Crystal; Space group; Functional; Bulk modulus [GPa]
AgGa3; Pmm2; r²SCAN+rVV10; 75
CdInGaSnP4; P222; r²SCAN+rVV10; 73
Mg2N2Zr; P-3m1; r²SCAN+rVV10; 121
GeTe3; P4/mmm; r²SCAN+rVV10; 55